DFT results

crystal & space group & method & remark & electron effective mass [electron masses] \\
\hline
Zn$_{6}$SSe$_{5}$ & P3m1 & r2SCAN & - & 0.14 \\
Ca$_{2}$MgS$_{3}$ (calcium magnesium sulfide) & P$\bar{3}$m1 & GLLB-SC & - & 0.46 \\
RbPbH$_{2}$ (rubidium lead hydride) & C2 & LDA & - & 0.33 \\
Be$_{3}$ZnS$_{3}$Se & R3m & LDA & - & 0.37 \\
Sr$_{2}$SnS$_{3}$ (strontium tin sulfide) & C2/c & r2SCAN & doubtful & 0.40 \\
Li$_{2}$CdSiSe$_{4}$ & I$\bar{4}$ & r2SCAN+D3(BJ) & - & 0.29 \\
NaLaAuP (sodium lanthanum gold phosphide) & F$\bar{4}$3m & MGGAC & - & 0.20 \\
BiSbS2O6F2 & Pm & LDA & - & 0.91 \\
Hg$_{2}$As$_{3}$P & Pc & HISS & - & 0.20 \\
Na$_{2}$LaBiTe$_{4}$ (sodium lanthanum bismuth telluride) & P2/m & vdW-DF2 & doubtful & 0.24 \\
CsSr$_{2}$O$_{6}$I & R3 & TASK & - & 1.38 \\
CaInCrF$_{6}$ (calcium indium chromium fluoride) & P312 & PBEsol & - & 2.07 \\
half-Heusler ZrCoAs & - & HSE06 & doubtful & 1.74 \\
ZnCuP$_{2}$O$_{7}$ & P1 & PBEsol & - & 2.11 \\
BaMgSe2O6 & R-3 & r2SCAN & - & 1.66 \\
Cu$_{2}$MgSiSe$_{2}$Te$_{2}$ & Fmm2 & PBEsol+U & - & 0.14 \\
PbCd$_{3}$Zn$_{2}$Se$_{6}$ (lead cadmium zinc selenide) & Cm & WC & - & 0.26 \\
RbHSe & P21/m & PBEsol & - & 0.32 \\
Ga$_{5}$BP$_{6}$ & Pmm2 & HLE17 & doubtful & 0.41 \\
LuHBr$_{2}$ & P6$_{3}$/mmc & rVV10 & - & 0.75 \\
GaAl$_{3}$P$_{3}$Sb & Amm2 & HISS & - & 0.20 \\
Li$_{2}$InGaS$_{3}$Se & P1 & r2SCAN+D3(BJ)-ATM & - & 0.32 \\
NaICl$_{2}$ & R$\bar{3}$m & HSE03 & - & 0.87 \\
KTlS$_{5}$ (potassium thallium sulfide) & Cm & LDA & - & 0.67 \\